- solid Si2H6O (SMILES [SiH3]O[SiH3]), molecular solid, space group P212121, 4 formula units in the primitive cell: rev-vdW-DF2 (remark: this method missed its lab check on differences between like compounds) Δ_subE_ZPE -5.0 kJ mol⁻¹
- α-AlF₃(011̄2) carrying one AlF₃ adspecies, reaction Al* + 3 F* + 2 HBr(g) → AlFBr2(g) + 2 HF(g) at the added Al atom (originally bonded to 5 F), lateral cell area of 1.92 nm²: HSE06-D3(BJ)//r²SCAN+rVV10 (remark: r2SCAN+rVV10 missed its lab check on which materials etch) overall energy of reaction per atom etched 3.46 eV
- gas-phase reaction [AlH2(OH)]2 → 2 AlH2(OH): a collision-limit estimate on PBE0-D3(BJ) (remark: not checked against measurements) upper-bound log10 k(p→∞) at 200 °C, with k in s⁻¹ -6.4, upper-bound log10 k(p→∞) at 300 °C, with k in s⁻¹ -2.0, upper-bound log10 k(p→∞) at 400 °C, with k in s⁻¹ 1.0
- single In atom on free-standing graphene with a six-atom vacancy (one ring removed) whose 6 edge atoms are substituted by N, where the atom settles on the sheet: r²SCAN+rVV10 net Bader charge of In 0.82 e, local magnetic moment on the In atom from Hirshfeld partitioning 0.00 μB, spin moment of the whole cell (N↑ − N↓) 0 μB, d_min(In–N) 2.87 Å
- third transition state for cleavage of the In–O bond in the In₂O₃ cluster model In(OH)₂(H₂O)-OIn(OH)₂(H₂O) by H₂PO₄⁻ in aqueous solution, 3 further explicit waters, etchant at 1 mol/L, a path on which the metal first binds the new group; at this point: In-O breaks: B3LYP-D4/C-PCM In-O bond distance (bond to the leaving group) 2.932 Å, imaginary frequency magnitude 107 1/cm
- 4H-SiC(0001), with one OH on each top Si atom, recoil ejection of OH from the surface, kick along the outward normal to the group OH as a whole, which has 1 O-Si bond to the surface and whose O lies 0.41 Å below the highest atom, 0.98 nm² cell at 0 K, one trajectory after a recoil of 6.957 eV: r²SCAN molecular dynamics maximum slab-atom displacement d_max as the OH clears the surface 0.39 Å
- fourth transition state in the aqueous cleavage of the Si-N bond of Si(NH2)2F-NHSiH3 (a cluster model of silicon nitride) by HF with HCl, 3 further explicit waters, etchant at 1 mol/L, its parts already together, associative path; at this point: 2 H transfers: ωB97M-V/SMD//B3LYP-D4 Si-N WBO (bond to leaving group) 0.47, charge of the central Si in Knizia's intrinsic atomic orbital scheme 1.84 e, IAO charge on the leaving N -0.94 e
- dissociation of adsorbed SiBrI into SiI* and Br* on Si-terminated NbSi₂(101̄2): RPBE//rev-vdW-DF2 reaction barrier measured from the adsorbed reactant 0.19 eV